optB88-vdW//rev-vdW-DF2 run on loss of one H atom from adsorbed CH₃ to the surface, forming CH₂* and H*, on Si-terminated NbSi₂(101̄2) (remark: not checked against measurements) finished: energy change of the surface reaction, each species adsorbed on its own = 0.11 eV
r2SCAN+rVV10//rev-vdW-DF2 run on the reaction SiCl3N(C(CH3)(NCH3))(CH3)* → Me-amd* + SiCl3* on Si-terminated IrSi(011) (axes b < a < c), Me-amd: N,N'-dimethylacetamidinate (remark: not checked against measurements; a lower, chelated state may have been missed) finished: energy change of the surface reaction, each species adsorbed on its own = -1.71 eV
r2SCAN+rVV10 run on amorphous HfO2 with 6.7 OH per nm², reaction [C2F3O2]* + HfCl4 → Cl* + [C2F3O2]HfCl3* at a full inhibitor layer of CF3COOH (bound by CF3COOH + OH* → C2O2F3* + H2O; 4.2 per nm²), less one molecule per cell,, 1.19 nm² cell (remark: not checked against measurements; one patch of a glass that a learned potential made) finished: final-state energy with products adsorbed, relative to reactants at infinite separation = -0.50 eV
RPBE//r2SCAN+rVV10 run on amorphous SiO₂ functionalized with Si-CH₃ at 4.1 groups per nm², etch step (*O)3Si(CH3) + HF(g) + HF(g) → (*O)2SiF(CH3) + *OH + HF(g) (HF breaking the Si-O back bond, with a second HF as the proton's relay), initial d(Si-O) = 1.62, 1.64, 1.67 Å and d(Si-C) = 1.85 Å at the reacting Si, 1.62 Å bond broken, cell area 1.45 nm² (remark: not checked against measurements; may include the release of crowding strain; one patch of a glass that a learned potential made; one site of one small amorphous model) finished: energy of the separated products relative to the separated reactants = -0.02 eV, reaction energy ΔEr (free reactants to adsorbed products, desorption excluded) = -0.19 eV
r2SCAN+rVV10//rev-vdW-DF2 run on dissociation of adsorbed MoHOCl₂ into adsorbed MoOCl₂ and H on Mo(110) (remark: this method puts whole depositions too far uphill; a pose with a barely broken bond is lower) finished: energy change of the surface reaction, each species adsorbed on its own = -0.10 eV
rev-vdW-DF2 run on elementary step cyclo[C(CH(CH₂)(CH₃))CHCHC(CH₃)CHCH]* -> cyclo[C(C(CH₂)(CH₃))CHCHC(CH₃)CHCH]* + H* on the Ru(101̄5) surface (remark: not checked against measurements) finished: energy change of the surface reaction, each species adsorbed on its own = -0.66 eV
optB88-vdW//rev-vdW-DF2 run on dissociation of adsorbed RhO(CH₂CHCH₂) into adsorbed Rh(CH₂CHCH₂) and O on Rh(111) (remark: this method puts whole depositions too far uphill) finished: energy change of the surface reaction, each species adsorbed on its own = -0.04 eV
r2SCAN+rVV10//rev-vdW-DF2 run on SiH₂Cl* → SiH₂* + Cl* on Co/Si-terminated CoSi₂(110) (remark: not checked against measurements) finished: energy change of the surface reaction, each species adsorbed on its own = -0.08 eV
rev-vdW-DF2 run on the reaction AlH(CH3)Cl* → AlH(CH3)* + Cl* on Al-terminated RuAl(100) (remark: this method puts whole depositions too far uphill) finished: energy change of the surface reaction, each species adsorbed on its own = 0.58 eV
RPBE//rev-vdW-DF2 run on CH₂N* → CH₂* + N* step on ruthenium/silicon-terminated CsCl-type RuSi(110) (remark: not checked against measurements) finished: energy change of the surface reaction, each species adsorbed on its own = 1.11 eV
RPBE//rev-vdW-DF2 run on reaction Ni(CH2CHCH2)(Cp)* + H* → Ni(Cp)* + CH3CHCH2* on Al/Ni-terminated NiAl(110) (remark: this method puts whole depositions too far uphill) finished: energy change of the surface reaction, each species adsorbed on its own = -1.08 eV
optB88-vdW//rev-vdW-DF2 run on AlH₂(CH₃)(ads) → AlH₂(ads) + CH₃(ads) on Al₃Ta(110) with Al termination (remark: this method puts whole depositions too far uphill) finished: energy change of the surface reaction, each species adsorbed on its own = 0.78 eV
rev-vdW-DF2 run on OH* → H* + O* on Al-terminated θ-CuAl₂(001) (remark: not checked against measurements) finished: energy change of the surface reaction, each species adsorbed on its own = -0.71 eV
RPBE//rev-vdW-DF2 run on the reaction Co(PF3)3* → Co(PF3)2* + PF3* on Al/Co-terminated CoAl(110) (remark: this method puts whole depositions too far uphill) finished: energy change of the surface reaction, each species adsorbed on its own = -0.76 eV
r2SCAN+rVV10 run on Si₄₀O₇₀ model of amorphous SiOₓ with x = 1.75, reaction Si-Si + HF → Si-F + H-Si of one molecule with one Si-Si bond, for a typical Si–Si bond of 2.32 Å, with 3 O and 1 Si neighbors on the attacked atom and 2 O and 2 Si on the leaving atom, whose other bonds make angles of 106°, 106° and 117° with this bond (remark: this method missed its lab check on reaction energies; the glass is a bond-switching model) finished: energy of the product minus that of the free molecule plus the empty glass = -0.75 eV
PBE0-D3(BJ) on r2SCAN+rVV10 geometries run on phosphosilicate glass (PSG) with P:Si = 1:8 (Si₃₂P₄O₇₄ model), reaction P=O + NH3 → P(NH2)-OH of one molecule with one P=O bond, lowest among the bonds of this kind examined (remark: the same calculation in r2SCAN+rVV10 missed its lab check on reaction energies; the glass is a bond-switching model) finished: energy of the product minus that of the free molecule plus the empty glass = 0.04 eV
r2SCAN+rVV10//rev-vdW-DF2 run on H loss from CH₂NH₂* to give CH₂NH* and H* on the Si-terminated (101̄1) facet of hexagonal-phase MoSi₂ (remark: not checked against measurements; the surface itself rearranges) finished: energy change of the surface reaction, each species adsorbed on its own = -0.46 eV
r2SCAN+rVV10//rev-vdW-DF2 run on reaction Si2H6* → 2 SiH3* on Si-terminated ZrSi2(021) (axes c < a < b) (remark: not checked against measurements; a pose with a barely broken bond is lower) finished: energy change of the surface reaction, each species adsorbed on its own = -2.07 eV
RPBE//rev-vdW-DF2 run on reaction TaCp(CO)* → Ta(CO)* + (Cp)* on N-terminated ε-TaN(10-11) (remark: this method puts whole depositions too far uphill) finished: energy change of the surface reaction, each species adsorbed on its own = 1.99 eV
r2SCAN+rVV10 run on a-Si₂N₂O with NH₂, OH and NH surface densities of 1.7, 3.4 and 3.4 nm⁻², reaction N-H* + SiH3Me → N-SiH2Me* + H2 (SiH3Me = methylsilane), supercell area of 1.18 nm² (remark: not checked against measurements; its edge-sharing tetrahedra may be unusually reactive; one patch of a glass that a learned potential made; the slab has a lower form) finished: final-state energy with products adsorbed, relative to reactants at infinite separation = -0.60 eV, energy of the separated products relative to the separated reactants = -0.56 eV, ΔE_des (gaseous product) = 0.04 eV
r2SCAN+rVV10 run on H-terminated 4H-SiC(0001) with bilayer steps, reaction H* + H* → H2(g) (recombinative desorption) at an atom of a step's edge and the lower terrace's nearest (C-H and Si-H), surface supercell of 2.62 nm² (remark: not checked against measurements) finished: E_rxn to fully separated products = 3.65 eV, surface reaction energy excluding product desorption = 3.60 eV, desorption energy of the volatile product = 0.05 eV
HSE06-D3(BJ)//r2SCAN+rVV10 run on H-terminated Si(001)-(2×1) under +1.5% in-plane strain, reaction SiH2(g) + H* → SiH3* (insertion in a surface bond) at a surface Si atom, surface supercell of 2.44 nm² (remark: not checked against measurements; a structure isn't fully relaxed) finished: reaction energy ΔE, separated reactants → product = -3.04 eV
rev-vdW-DF2 on r2SCAN+rVV10 geometries run on GeO₂ (amorphous), reaction Ge-O + H2 → Ge-H + H-O of one molecule with one Ge-O bond, single 1.77 Å bond picked for low TS energy, attacked Ge 4-fold coordinated by O, leaving O 2-fold coordinated by Ge, bond angle at that O 116° (remark: the same calculation in r2SCAN+rVV10 missed its lab check on reaction energies; a learned potential made the glass; reducing the cations instead may be far more favourable) finished: energy of the product minus that of the free molecule plus the empty glass = -0.25 eV
ωB97M-V//r2SCAN+rVV10 run on amorphous Ta2O5 with 4.7 OH per nm², reaction [C4H9S]* + Hf(NMe2)4 → NMe2* + [C4H9S]Hf(NMe2)3 (Hf(NMe2)4 = tetrakis(dimethylamido)hafnium) at a full inhibitor layer of butanethiol (bound by BuSH + OH* → C4H9S* + H2O; 3.1 per nm²), less one molecule per cell,, 1.27 nm² cell (remark: not checked against measurements; one patch of a glass that a learned potential made; the slab has a lower form) finished: final-state energy with products adsorbed, relative to reactants at infinite separation = -1.71 eV, energy of the separated products relative to the separated reactants = -0.26 eV